First-principles data

| formula | symmetry | theory | remark | result |
|---|---|---|---|---|
| NiRh₄ | Immm | MS0 | doubtful: it includes the strain energy of another functional's geometry | formation energy 0.05 eV/atom |
| Al₄Ni₃CoMn₈ | P-43m | DFT (r2SCAN) | - | density of states within about 0.4 eV of the Fermi level 0.857 states/eV per atom; spin polarisation near the Fermi level -55.46 %; largest spin moment on one atom 3.519 μB |